Computed values

When monoclinic BiIrO3 [#14] (spin polarisation off) is calculated with r2SCAN+rVV10, the density ρ is 10.99 g/cm3, the cohesive energy E_c is 4.75 eV per atom and the density of states at the Fermi energy is 0.337 per eV per atom.
We ran r2SCAN+U on orthorhombic Cu2MnGeO4 [#21] and found that its density ρ is 4.52 g/cm3 and its formation energy ΔE_cp relative to the most competing phases is 101 meV per atom.
When CsCl-type HfN [Pm-3m] is calculated with DFT-r2SCAN, the density ρ is 14.49 g/cm3, the formation energy ΔE_cp relative to the most competing phases is 1061 meV per atom, the cohesive energy E_c is 6.43 eV per atom and the density of states at the Fermi energy is 0.48 per eV per atom. Experimentally, HfN (NaCl type, Fm-3m) has a cohesive energy of 7.99 eV per atom. Experimentally, HfN (cubic, Fm-3m) has a density of 13.9 g/cm³.
When BiRuTaO7 [C2] is calculated with r2SCAN+rVV10, the density ρ is 7.24 g/cm3, the formation energy ΔE_cp relative to the most competing phases is 177 meV per atom, the cohesive energy E_c is 5.44 eV per atom and the density of states at the Fermi energy is 0.25 per eV per atom.
We ran DFT-r2SCAN on orthorhombic silver aluminium oxide and found that its density ρ is 5.44 g/cm3, its formation energy ΔE_cp relative to the most competing phases is 83 meV per atom and its cohesive energy E_c is 5.13 eV per atom.
We ran DFT-r2SCAN on Mg2Ga2O3 [P-3m1] and found that its density ρ is 4.67 g/cm3, its formation energy ΔE_cp relative to the most competing phases is 245 meV per atom, its cohesive energy E_c is 4.49 eV per atom and its density of states at the Fermi energy is 0.13 per eV per atom.
When monoclinic LaCu3Sb2 [#11] is calculated with r2SCAN+rVV10, the density ρ is 7.81 g/cm3, the formation energy ΔE_cp relative to the most competing phases is 63 meV per atom, the cohesive energy E_c is 4.20 eV per atom and the density of states at the Fermi energy is 0.31 per eV per atom.
We ran r2SCAN+rVV10 on rhombohedral AlSbO3S [#148] and found that its density ρ is 3.52 g/cm3, its formation energy ΔE_cp relative to the most competing phases is 215 meV per atom and its cohesive energy E_c is 4.86 eV per atom.
When Na3Os5Pb2 [P21/m] is calculated with DFT-r2SCAN, the density ρ is 11.41 g/cm3, the formation energy ΔE_cp relative to the most competing phases is 126 meV per atom, the cohesive energy E_c is 4.95 eV per atom and the density of states at the Fermi energy is 0.50 per eV per atom.
We ran DFT-r2SCAN on rutile iron dioxide and found that its density ρ is 4.89 g/cm3 and its formation energy ΔE_cp relative to the most competing phases is 11 meV per atom.
When orthorhombic GaCr2VN2 [#63] is calculated with DFT-r2SCAN, the density ρ is 6.46 g/cm3, the cohesive energy E_c is 4.74 eV per atom and the density of states at the Fermi energy is 0.208 per eV per atom.
We ran r2SCAN+rVV10 on hexagonal ScMg3TiSb4 [#194] and found that its density ρ is 5.08 g/cm3, its formation energy ΔE_cp relative to the most competing phases is 138 meV per atom, its cohesive energy E_c is 3.38 eV per atom and its density of states at the Fermi energy is 0.35 per eV per atom.
We ran r2SCAN+rVV10 on InAlSnO4 [Pnma] and found that its density ρ is 5.72 g/cm3, its formation energy ΔE_cp relative to the most competing phases is 202 meV per atom and its cohesive energy E_c is 5.14 eV per atom.
We ran DFT-r2SCAN on Ca8SnO10 [Pmma] (no spin) and found that its density ρ is 3.68 g/cm3 and its cohesive energy E_c is 5.55 eV per atom.
We ran r2SCAN+U+rVV10 on tetragonal Pb2TiO3 [#123] and found that its density ρ is 8.25 g/cm3, its formation energy ΔE_cp relative to the most competing phases is 215 meV per atom and its density of states at the Fermi energy is 0.10 per eV per atom.
We ran DFT-r2SCAN on cubic FeBeSi2 [#225] and found that its density ρ is 4.91 g/cm3, its formation energy ΔE_cp relative to the most competing phases is 438 meV per atom, its cohesive energy E_c is 4.23 eV per atom and its density of states at the Fermi energy is 0.26 per eV per atom.